LaPtIn in P-62m by r2SCAN+rVV10 -> net spin moment 0.00 μB/atom
tetragonal Ba2YCu3O6 in P4/mmm by r²SCAN -> net spin moment 0.00 μB/atom
LiOH·H₂O in C2/m by r²SCAN -> net spin moment 0.00 μB/atom
CsLiWO4 in Cc by r²SCAN -> net spin moment 0.00 μB/atom